The ligand transfer F* + SiHCl(CH3)2 → Cl* + SiHF(CH3)2, which hands Cl to a top Ga atom (originally bonded to 5 F) on GaF3(01-12) at its fivefold site (2.01 nm² cell) was studied in ωB97M-V//r2SCAN+rVV10 (remark: not checked against measurements; the ligand ends on another atom), where its reaction energy from the strongest-bound state located to the separated products equals 1.41 eV. a regular Ga–O bond near the Al2O3/GaN(0001) interface (0.1 Å into the amorphous Al2O3 from interface 1, the Ga face, (0001), of GaN against Al2O3, total charge 0, reaction: Ga-O + H2O → Ga-OH + H-O) was studied in r2SCAN (remark: one path at one site in one model; an end point may not be fully relaxed; the top is that of another move than the named bonds'; a higher saddle may be missing; only H's modes are counted; not checked against measurements), where its ΔE_ZPE‡ (forward, H) equals -0.021 eV, its forward-barrier shift from zero-point motion with deuterium equals -0.015 eV, its zero-point energy correction to the reverse barrier for hydrogen equals -0.032 eV, its ΔZPE‡_rev (D) equals -0.022 eV, its zero-point vibrational energy (ZPVE) correction to the energy of reaction, with H equals 0.010 eV and its difference in zero-point energy between products and reactants, with deuterium equals 0.007 eV. SiH2I adsorbate on RuSi(110) in the CsCl structure, terminated by both Ru and Si, carrying 12.3 preadsorbed O per nm² (lateral cell area: 0.97 nm²) was studied in r2SCAN+rVV10//rev-vdW-DF2 (remark: the same calculation in rev-vdW-DF2 missed its lab check on clean surfaces; the surface itself rearranges; the layer rearranges into a lower form than its reference; an adsorbed state may be short-lived; the layer has a lower arrangement that the search missed; the search may have missed a lower arrangement of the layer; may include a further rebuilding of the surface), where its formation energy w.r.t. SiH4(g) + HI(g) + H2(g) equals -1.38 eV and its coverage-induced change in adsorption energy from the clean surface (positive if weaker) equals 1.04 eV. The ligand transfer F* + TiCl4 → Cl* + TiFCl3, which hands Cl to a top Al atom (originally bonded to 3 O and 3 F; already with 2 Cl in place of as many F) on fluorinated α-Al2O3(0001) with 15.3 F/nm² (A = 1.37 nm² per surface cell) was studied in HSE06-D3(BJ)//r2SCAN+rVV10 (remark: not checked against measurements; a surface atom is also pulled from its site; the product has a lower form), where its reaction energy from the separated reactants to the separated products equals 2.26 eV and its energy to desorb the gaseous product equals 1.38 eV. An In atom (bonded to 5 O; 3.42 Å from the defect) at interstitial H (charge -1; as H on metal; nearest metals In at 1.9 Å, In at 1.9 Å, In at 2.5 Å, In at 3.1 Å and In at 3.4 Å) in amorphous In-Zn oxide (In:Zn = 2:1) was studied in r2SCAN (remark: not checked against measurements; a learned potential made the glass; the structure isn't a minimum in HSE06; usually not the lowest form at this charge; includes a lasting rearrangement of the glass; without the cell's charged background, about 0.2 eV higher per unit of positive charge; with the core hole its sign may differ), where its initial-state In 1s core-level binding energy shift relative to the In average in the defect-free film equals -0.01 eV and its initial-state In 1s core-level binding energy shift relative to the same atom in the defect-free structure equals -0.01 eV. Within r2SCAN, a Ga atom (bonded to 4 O; to 5 O without the defect; 3.81 Å from the defect) at interstitial H (charge -1; as a hydroxyl; nearest metals In at 2.5 Å, In at 2.6 Å, In at 2.7 Å, In at 2.7 Å and In at 3.0 Å) in a-In–Ga–Zn–O with cation ratio In:Ga:Zn = 10:1:1 (remark: not checked against measurements; a learned potential made the glass; it may ionize in a larger cell; metals trap two of the electrons, and in HSE06 such forms are almost never as stable as charge +1; includes a lasting rearrangement of the glass; without the cell's charged background, about 0.2 eV higher per unit of positive charge; with the core hole its sign may differ) is found to have an initial-state Ga 1s core-level binding energy shift relative to the Ga average in the defect-free film of -0.04 eV and an initial-state Ga 1s core-level binding energy shift relative to the same atom in the defect-free structure of 0.33 eV. The etch step (*Ge)3Ge(CH3) + H2O(g) → (*Ge)2Ge(CH3)(OH) + *GeH (H2O breaking the Ge-Ge back bond) on Ge(111):H (1 H per top Ge) (1.25 nm² slab model) was studied in transition-state theory on rev-vdW-DF2//r2SCAN+rVV10 (remark: r2SCAN+rVV10 missed its lab check on barriers), where its log10 of the reaction rate per free site in s⁻¹ from the gas phase at 1 Torr and 25 °C equals -29.9, its log10 of the reaction rate per free site in s⁻¹ from the gas phase at 1 Torr and 250 °C equals -16.4, its log10 of the reaction rate per free site in s⁻¹ from the gas phase at 1 Torr and 600 °C equals -9.0 and its log10 of the rate constant in s⁻¹ for reaction from the adsorbed state at 25 °C equals -24.0. Within HSE06 (relaxed in HSE06), an H interstitial in amorphous In-Ga-Sn-Zn-O with atomic ratio In:Ga:Sn:Zn = 2:1:1:2 (remark: a learned potential made the glass; probably too shallow; leaves out levels buried in the valence band) is found to have a standard deviation over sites of the occupied Kohn-Sham level of H, charge -1 of 0.18 eV. Within r2SCAN, P on Si's site next to Ti on Si's site in beta-Si3N4 [P63/m] (charge +1, atom: Ti with 4 N at 1.86 to 1.94 Å, part of the defect) is found to have a Ti Bader charge q (ground state) of 2.05 e. Within r2SCAN, substitutional Ge on the Ru site in amorphous Ru50Ti50 (averaged over sites) (remark: a learned potential made the glass) is found to have a QB(Ge) of -0.81 e, a VB(Ge) of 17.9 Å³, a Ge magmom of 0 μ_B and a shortest interatomic distance from Ge of 2.51 Å. The recoil ejection of Al from the surface of AlN(0001) at an F coverage of 3/4 relative to the outermost Al atoms (kick along the outward normal to Al, 3 Al-N and 2 Al-F bonds to the surface, 1.69 Å below the highest atom, 1.00 nm² cell at 0 K, one trajectory at 18.23 eV recoil) was studied in r2SCAN molecular dynamics, where its restoring force on the aluminum atom at t = 41.78 fs equals 2.38 eV/Å, its restoring force on the aluminum atom at t = 48.82 fs equals 2.34 eV/Å, its restoring force on the aluminum atom at t = 58.16 fs equals 1.95 eV/Å, its restoring force on the aluminum atom at t = 68.61 fs equals 1.14 eV/Å and its restoring force on the aluminum atom at t = 80 fs equals 0.40 eV/Å. Within r2SCAN-D4/SMD//B3LYP-D4, aqueous In-N scission with H3PO4 as the etching species (InF2(H2O)-NHIn(OH)2(H2O) cluster for InN) (pathway with the entering group first bound to the metal, at 1 M etchant with 3 more explicit waters) (remark: this method missed its lab check; the change with temperature is unreliable; the metal has fewer neighbors than in many solids, so may react far more easily than its film; the metal may hold too few waters; ωB97M-V's barriers on metals are below measured ones; forms with a further bridge, which can be much lower, were left out) is found to have a lg(k/s⁻¹) per bond from Eyring theory at 80 °C and c(etchant) = 1 mol/L of 0.5 and a lg(k/s⁻¹) per bond from Eyring theory at 160 °C and c(etchant) = 1 mol/L of 2.5. Cleavage through a sheet of Co on Rh sites in the (111) plane of Rh [Fm-3m] (4.0 Co per nm² or 1 per 4 primitive cells of the plane, neutral cell, cut between atomic planes 2.19 Å apart) was studied in r2SCAN+rVV10 on r2SCAN geometries (remark: not checked against measurements; r2SCAN probably overstates the clean faces' magnetism), where its change in unrelaxed cleavage energy per Co atom with respect to the pristine crystal equals -0.10 eV, its maximum traction under rigid separation (estimated at the r2SCAN peak-traction opening) equals 36.4 GPa and its relative change in maximum cleavage stress with respect to the pristine crystal, estimated at the separation where the r²SCAN traction peaks equals -1.8 %. I diffusing interstitially in TiSi2 [Fddd] (ground state I on a Si site with the Si atom pushed out, axes a < b < c) was studied in RPBE on rescaled r2SCAN geometries (remark: not checked against measurements; the small cell strains the interstitial, raising its energy; the small cell strains the saddle, raising its energy; one hop wasn't confirmed by a DFT saddle, so a barrier may be higher; by separate channels that join only at a higher energy), where its migration energy Em within the (010) plane excluding ZPE equals 2.72 eV and its Em in the (010) plane (incl. r2SCAN ZPE) equals 2.71 eV. A surface O atom (bonded to 2 Hf, and to Si of the adsorbate; 0.4 Å below the adsorbate-free surface's top heavy atom) beside intact adsorbed SiF4 on (001) facet of monoclinic-phase HfO2, fluorinated to 7.6 bridging F per nm² (at a coverage of 0.95/nm²) was studied in PBEsol ΔSCF on r2SCAN+rVV10 geometries (remark: its lab check passed, but had no case like this; one of several forms of this termination; the surface is metastable, as it has a lower form; at best metastable, as a reacted form is lower), where its binding energy Eb of the oxygen 1s level with respect to the vacuum level of the surface without adsorbates (calibrated to one measured line) equals 537.56 eV and its EB(O 1s) − EB(substrate O 1s) equals 1.05 eV. The etch step (*Si)SiF3 + Br(g) → *Si• + SiBrF3(g) (Br• breaking the last Si-Si back bond; once the site has reacted with 2 F2) on (111) surface of silicon with one F atop every top-layer Si atom (A = 1.15 nm² per surface cell) was studied in RPBE//r2SCAN+rVV10 (remark: not checked against measurements; an adsorbed atom starts beneath the surface; without the halogen atom's spin-orbit coupling), where its initial-state adsorption energy E_ads (negative values indicate binding) equals 0.06 eV, its reaction energy from the separated reactants to the separated products equals -2.86 eV and its reaction energy before product desorption, relative to the separated reactants equals -2.56 eV. Within LC-ωPBE-D3(BJ)/SMD//B3LYP-D4, aqueous scission of the Si-Si bond in SiHF-Si by HF together with H3O⁺ on the edge of a 10-atom silicon cage terminated with H, a cluster model of Si (100) (associative reaction path, 1 M etchant as a preformed complex, 3 added explicit waters) (remark: this method missed its lab check; the change with temperature is unreliable; B3LYP-D4 and ωB97M-V disagree, so the saddle may be misplaced) is found to have a log₁₀(k_TST/s⁻¹) per bond (80 °C, [preassociated etchant] = 1 M) of -6.3. An H atom (neighbours Zn at 1.62 Å (which has 3 O), Zn at 1.72 Å (3 O); nearest O at 2.51 and 2.53 Å) at an O vacancy holding one H (charge -1; as H on metal; the missing O was bonded to 2 In and 2 Zn; nearest metals In at 1.7 Å, In at 2.0 Å, Zn at 2.3 Å, Zn at 2.9 Å and Ga at 3.6 Å) in a-In–Ga–Zn–O with cation ratio In:Ga:Zn = 5:1:3 was studied in r2SCAN (remark: such values missed their lab check, which had only other elements; a learned potential made the glass; it may ionize in a larger cell; metals trap two of the electrons, and in HSE06 such forms are almost never as stable as charge +1), where its ²H quadrupole coupling C_Q (eQV_zz/h) equals 0.057 MHz and its quadrupolar asymmetry equals 0.52. Within HISS, V_O + N near the interface of a-SiO2 on a-InGaZnO4 (z = 2.2 Å into amorphous InGaZnO4, with z = 0 at interface 2) (remark: one site in one model; a metastable level in HSE06; the passivant doesn't stay bonded at the defect; the defect moves or rebonds away from this site; includes a wider rearrangement of the stack; an unsure charge correction; the same calculation in HSE06 missed its lab check) is found to have a +4/+3 CTL referenced to the VBM of amorphous InGaZnO4 of 2.37 eV. isolated Mn_ad on Cu(110) (biaxial tension, ε = 1.5%) was studied in transition-state theory on RPBE with r2SCAN+rVV10's prefactor (remark: not checked against measurements; only a scale, as the barrier is under 3 kT), where its hopping rate per path in the easiest direction at 250 °C equals 1e+11 s⁻¹ and its hopping rate per path in the easiest direction at 400 °C equals 2e+11 s⁻¹. Within r2SCAN, an Sn atom dissolved interstitially in amorphous Zr2Al2O7 (q = +2 e, averaged over the simulation cells) (remark: not checked against measurements; a learned potential made the glass; a lower path may be missing) is found to have an overall barrier to travel 10 Å from the most stable position of 4.26 eV. An ordered monolayer of the thiol C7H8S (R-SH → RS* + ½ H2, R = benzyl) on adsorbate-free Ag(111) surface (3.47 molecules per square nanometre, with 1 in the computational cell) was studied in optB88-vdW on rev-vdW-DF2 geometries (remark: this kind of calculation missed its lab check; without the metal adatoms that real thiolates bind; such changes were mostly too negative; noisy by about 0.05 eV), where its ΔΦ equals -0.85 eV. the reaction AlH2(N(CH3)2)* → AlH2* + N(CH3)2* on Al/Cu-terminated η2-CuAl(001) (axes b < c < a) was studied in r2SCAN+rVV10//rev-vdW-DF2 (remark: the same calculation in rev-vdW-DF2 missed its lab check), where its intrinsic activation energy of the surface step, from the adsorbed reactant equals 1.27 eV and its transition-state energy relative to the gas-phase reactant equals -1.64 eV. H3PO4-assisted hydrolysis of the Si–O bond in Si(CH3)2(OH)-OH (a low-k organosilicate cluster model) in aqueous solution (with 3 extra water molecules treated explicitly, 1 mol L⁻¹ etchant, direct pathway involving no adduct) was studied in PBE0-D3(BJ)/SMD//B3LYP-D4 (remark: this method missed its lab check; the change with temperature is unreliable), where its lg(k/s⁻¹) per bond from Eyring theory at 80 °C and c(etchant) = 1 mol/L equals -1.5 and its lg(k/s⁻¹) per bond from Eyring theory at 160 °C and c(etchant) = 1 mol/L equals -0.6. a fluorinated hexagonal La2O3(0001) model with F, restructured, after 5.0 O per nm² were each replaced by 2 F (A = 1.20 nm² per surface cell) was studied in r2SCAN+rVV10, where its avg. Bader charge of added F (bonded to 3 La, ≥1 of them > 0.6 Å above it) equals -0.80 e and its average distance between added F and its bonded La neighbors (3 in all, at least one more than 0.6 Å above it) equals 2.466 Å. Within r2SCAN, an In atom (bonded to 6 O; to 5 O without the defect; 3.45 Å from the defect) at interstitial H (charge +1; as a hydroxyl; nearest metals Zn at 2.6 Å, In at 2.7 Å, In at 3.0 Å, In at 3.0 Å and In at 3.0 Å) in a-In–Ga–Zn–O with cation ratio In:Ga:Zn = 2:1:1 (remark: not checked against measurements; a learned potential made the glass; includes a lasting rearrangement of the glass; without the cell's charged background, about 0.2 eV higher per unit of positive charge; with the core hole its sign may differ) is found to have an initial-state In 1s core-level binding energy shift relative to the In average in the defect-free film of -0.34 eV and an initial-state In 1s core-level binding energy shift relative to the same atom in the defect-free structure of -0.22 eV. Within optB88-vdW on rev-vdW-DF2 geometries, an ordered monolayer of the amine C4H11N (R-NH2 → RNH2*, R = butyl) on adsorbate-free Al(111) surface (4.15 molecules per square nanometre, with 2 in the computational cell) (remark: not checked against measurements; noisy by about 0.05 eV) is found to have a Φ_bare of 4.21 eV. An Au-on-In substitution in bixbyite In2O3 [Ia-3] (charge +1, spin 1/2, on the In site with 6 O at a mean 2.18 Å, about Ci symmetry, nucleus: In with 6 O at 2.12 to 2.27 Å, 3.35 Å from the atom with the most spin, mean of 2 alike) was studied in HSE06 (remark: this charge is never the stable one), where its CQ(¹¹⁵In) equals 148 MHz, its η_EFG equals 0.75 and its integrated spin magnetization in the atom's Voronoi volume equals 0.000 electrons. An O atom (bonded to 2 In and 2 Zn at 1.95 to 2.20 Å) in a-In–Ga–Zn–O with cation ratio In:Ga:Zn = 2:1:3 (defect-free quenched configuration #6) was studied in r2SCAN (remark: such values missed their lab check; a learned potential made the glass), where its ¹⁷O quadrupolar coupling constant C_Q equals 1.53 MHz and its quadrupolar asymmetry equals 0.56. Within RPBE on rescaled r2SCAN geometries, boron trapped by the carbon vacancy in VC [Fm-3m] (remark: not checked against measurements; run without spin, though r2SCAN would give the crystal moments) is found to have a log₁₀ cv for 50% B trapping at 100 °C (cv in vacancies per host atom) of -9.0, a log₁₀ cv for 50% B trapping at 400 °C (cv in vacancies per host atom) of -5.0 and a log₁₀ cv for 50% B trapping at 800 °C (cv in vacancies per host atom) of -3.2. Ag migration by the vacancy mechanism in VN [P-6m2] (on V's site, paired with a vacancy of V) was studied in optB86b-vdW on r2SCAN geometries (remark: not checked against measurements; a structure wasn't relaxed in its final electronic state), where its binding energy of the solute–vacancy pair (positive values mean binding) equals 0.41 eV. Within optB88-vdW//rev-vdW-DF2, the reaction TiCp2* → Ti(cyclo[CCHCHCHCH])(Cp)* + H* on Si-terminated TiSi(210) (axes b < c < a) (remark: the same calculation in rev-vdW-DF2 missed its lab check; the surface itself rearranges) is found to have an intrinsic activation energy of the surface step, from the adsorbed reactant of 0.60 eV.